Compound  Space group  Method  Formation energy per atom [eV/atom]
tetragonal Cu6AlRh  P4/mmm, #123  GAM  -0.09